When cubic Al2Au [Fm-3m] (constrained to the AuIn2 lattice) is calculated with RPBE+D3, the electronic DOS in a window of about ±0.2 eV centered on the Fermi energy is 0.421 states/eV per atom and the mean carrier speed at the Fermi energy is 9.427 10⁵ m/s.
When trigonal ordered Sn0.25Si0.75 [P3m1] (-0.8% biaxial strain parallel to (0001)) is calculated with PBE0, the theoretical energy gap is 1.2 eV.